With PBEsol, we obtain for ordered Sn0.5Si0.5O2 (C2221) a shear modulus (VRH average) of 15.82 GPa, a VRH Young's modulus of 31.59 GPa, a Poisson's ratio (Hill) of -0.001, a longitudinal wave velocity of the polycrystalline aggregate of 2.974 km s⁻¹ and a speed of sound (shear waves, polycrystal) of 2.104 km s⁻¹.
With PET-OMAD-S (machine-learned potential), we obtain for CdHg3S2Te2 (Amm2) a shear modulus (VRH average) of 11.12 GPa, a VRH Young's modulus of 30.98 GPa, a Poisson's ratio (Hill) of 0.393, a longitudinal wave velocity of the polycrystalline aggregate of 2.951 km s⁻¹, a speed of sound (shear waves, polycrystal) of 1.240 km s⁻¹ and an elastic-constant Debye temperature T_D of 134.8 K.
Calculations on PbRh4Si3Sr4 (I4mm) with PET-MAD-S 1.6 (machine-learned potential) (remark: doubtful: it relaxed to a cell whose proportions differ from the given one's by over 8%) yield a shear modulus (VRH average) of 32.86 GPa, a VRH Young's modulus of 79.37 GPa, an elastic modulus C11 of 121.5 GPa, an elastic modulus C12 of 14.70 GPa, an elastic modulus C13 of 30.18 GPa and an elastic modulus C33 of 46.58 GPa.
Calculations on MgZr6Sn (P-6m2) with PET-OMAD-S (machine-learned potential) yield a shear modulus (VRH average) of 38.63 GPa, a VRH Young's modulus of 101.6 GPa, an elastic modulus C11 of 138.4 GPa, an elastic modulus C12 of 74.79 GPa, an elastic modulus C13 of 58.69 GPa and an elastic modulus C33 of 164.8 GPa.
Calculations on Al7Cu2 (P-31m) with PET-OMat-S (machine-learned potential) yield a shear modulus (VRH average) of 35.75 GPa, a VRH Young's modulus of 95.42 GPa, an elastic modulus C11 of 136.0 GPa, an elastic modulus C12 of 60.88 GPa, an elastic modulus C13 of 84.70 GPa and an elastic modulus C33 of 137.9 GPa.
Calculations on AgBaSn (Imm2) with PET-OMat-S (machine-learned potential) yield a shear modulus (VRH average) of 20.32 GPa, a VRH Young's modulus of 51.23 GPa, a Poisson's ratio (Hill) of 0.261, a longitudinal wave velocity of the polycrystalline aggregate of 3.110 km s⁻¹, a speed of sound (shear waves, polycrystal) of 1.770 km s⁻¹ and an elastic-constant Debye temperature T_D of 186.3 K.
Calculations on CaZn3W4O16 (P2) with PBEsol yield a shear modulus (VRH average) of 42.72 GPa, a VRH Young's modulus of 116.2 GPa, a Poisson's ratio (Hill) of 0.360, a longitudinal wave velocity of the polycrystalline aggregate of 5.123 km s⁻¹ and a speed of sound (shear waves, polycrystal) of 2.394 km s⁻¹.
Calculations on CsNbRb2Se3Te (Cm) with MACE-MPA-0 (machine-learned potential) yield a shear modulus (VRH average) of 6.91 GPa, a VRH Young's modulus of 17.79 GPa, a maximum zone-centre phonon frequency ω_max of the modelled cell of 299.5 cm-1, a Poisson's ratio (Hill) of 0.288, a longitudinal wave velocity of the polycrystalline aggregate of 2.451 km s⁻¹ and a speed of sound (shear waves, polycrystal) of 1.337 km s⁻¹.
Calculations on As3B3GaSb (P3m1) with LDA yield a shear modulus (VRH average) of 75.08 GPa, a VRH Young's modulus of 183.8 GPa, an elastic modulus C11 of 206.3 GPa, an elastic modulus C12 of 70.19 GPa, an elastic modulus C13 of 39.90 GPa and an elastic modulus C33 of 288.7 GPa.
With PET-OMat-S (machine-learned potential), we obtain for AsBa (P-62m) a shear modulus (VRH average) of 15.55 GPa, a VRH Young's modulus of 39.93 GPa, an elastic modulus C11 of 50.15 GPa, an elastic modulus C12 of 24.10 GPa, an elastic modulus C13 of 19.66 GPa and an elastic modulus C33 of 50.22 GPa.
Calculations on MgPdSr (P-6m2) with SevenNet-l3i5 (machine-learned potential) yield a shear modulus (VRH average) of 9.69 GPa, a VRH Young's modulus of 26.76 GPa, an elastic modulus C11 of 59.88 GPa, an elastic modulus C12 of 48.51 GPa, an elastic modulus C13 of 28.03 GPa and an elastic modulus C33 of 36.19 GPa.
Calculations on LiSr2PO (P4/mmm) with SG4 yield a shear modulus (VRH average) of 45.48 GPa, a VRH Young's modulus of 108.8 GPa, an elastic modulus C11 of 140.0 GPa, an elastic modulus C12 of 29.11 GPa, an elastic modulus C13 of 25.82 GPa and an elastic modulus C33 of 101.7 GPa.
Calculations on Hg3Se3TeZn (Cm) with PBEsol yield a shear modulus (VRH average) of 16.65 GPa, a VRH Young's modulus of 45.06 GPa, a Poisson's ratio (Hill) of 0.353, a longitudinal wave velocity of the polycrystalline aggregate of 3.118 km s⁻¹, a speed of sound (shear waves, polycrystal) of 1.485 km s⁻¹ and an elastic-constant Debye temperature T_D of 163.1 K.
Calculations on Hf5In (P-62m) with PET-OMat-S (machine-learned potential) yield a shear modulus (VRH average) of 50.94 GPa, a VRH Young's modulus of 131.7 GPa, an elastic modulus C11 of 174.4 GPa, an elastic modulus C12 of 68.99 GPa, an elastic modulus C13 of 69.84 GPa and an elastic modulus C33 of 187.7 GPa.
With PET-MAD-S 1.6 (machine-learned potential), we obtain for Ti6ZnSn2 (P-62m) (remark: doubtful: it relaxed to a cell whose proportions differ from the given one's by over 8%) a shear modulus (VRH average) of 35.51 GPa, a VRH Young's modulus of 95.74 GPa, an elastic modulus C11 of 186.8 GPa, an elastic modulus C12 of 71.46 GPa, an elastic modulus C13 of 107.5 GPa and an elastic modulus C33 of 99.13 GPa.
Calculations on Cu2Hg2Sc2TeS5 (P1) with PET-OMAD-S (machine-learned potential) yield a shear modulus (VRH average) of 11.63 GPa, a VRH Young's modulus of 32.81 GPa, a Poisson's ratio (Hill) of 0.410, a longitudinal wave velocity of the polycrystalline aggregate of 3.752 km s⁻¹, a speed of sound (shear waves, polycrystal) of 1.462 km s⁻¹ and an elastic-constant Debye temperature T_D of 173.4 K.
With PBEsol, we obtain for Cu2Ga2O3S (Cm) a shear modulus (VRH average) of 31.56 GPa, a VRH Young's modulus of 86.22 GPa, a Poisson's ratio (Hill) of 0.366, a longitudinal wave velocity of the polycrystalline aggregate of 4.998 km s⁻¹, a speed of sound (shear waves, polycrystal) of 2.296 km s⁻¹ and an elastic-constant Debye temperature T_D of 336.3 K.
With PET-OMAD-S (machine-learned potential), we obtain for Br2Ca3N2Sr (Pm) a shear modulus (VRH average) of 35.70 GPa, a VRH Young's modulus of 88.13 GPa, a maximum zone-centre phonon frequency ω_max of the modelled cell of 435.5 cm-1, a formation energy referenced to the R-3m phases of Sr2NBr and Ca2NBr of 11.35 meV per atom, a Poisson's ratio (Hill) of 0.234 and a longitudinal wave velocity of the polycrystalline aggregate of 5.105 km s⁻¹.
With SevenNet-0+D3(BJ) (machine-learned potential), we obtain for ordered Hf0.25Zr0.75Br2 (R3m) a shear modulus (VRH average) of 8.73 GPa, a VRH Young's modulus of 23.44 GPa, an elastic modulus C11 of 75.57 GPa, an elastic modulus C12 of 34.99 GPa, an elastic modulus C13 of 6.31 GPa and an elastic modulus C33 of 23.96 GPa.
Calculations on famatinite-type In0.75Ga0.25As (I-42m) with PBEsol yield a shear modulus (VRH average) of 29.69 GPa, a VRH Young's modulus of 76.21 GPa, an elastic modulus C11 of 84.99 GPa, an elastic modulus C12 of 45.40 GPa, an elastic modulus C13 of 45.59 GPa and an elastic modulus C33 of 84.48 GPa.
Calculations on Cu2Ag (Fd-3m) with PET-OMat-S (machine-learned potential) yield a shear modulus (VRH average) of 39.33 GPa, a VRH Young's modulus of 105.8 GPa, an elastic modulus C11 of 153.4 GPa, an elastic modulus C12 of 93.79 GPa, an elastic modulus C44 of 47.34 GPa and a Poisson's ratio (Hill) of 0.345.
With MACE-MPA-0 (machine-learned potential), we obtain for AuCuZn (P3m1) a shear modulus (VRH average) of 26.18 GPa, a VRH Young's modulus of 73.27 GPa, an elastic modulus C11 of 191.2 GPa, an elastic modulus C12 of 99.47 GPa, an elastic modulus C13 of 78.65 GPa and an elastic modulus C33 of 194.8 GPa.
With PET-MAD-S 1.6 (machine-learned potential), we obtain for LuScIn4S8 (C2/m) a shear modulus (VRH average) of 16.36 GPa, a VRH Young's modulus of 44.91 GPa, a maximum zone-centre phonon frequency ω_max of the modelled cell of 299.5 cm-1, a formation energy referenced to the Imma phases of ScIn2S4 and LuIn2S4 of 1.465 meV per atom, a Poisson's ratio (Hill) of 0.372 and a longitudinal wave velocity of the polycrystalline aggregate of 4.180 km s⁻¹.
Calculations on PPt3Y (P4mm) with PET-MAD-S 1.6 (machine-learned potential) yield a shear modulus (VRH average) of 56.79 GPa, a VRH Young's modulus of 152.0 GPa, an elastic modulus C11 of 221.1 GPa, an elastic modulus C12 of 102.4 GPa, an elastic modulus C13 of 130.8 GPa and an elastic modulus C33 of 256.5 GPa.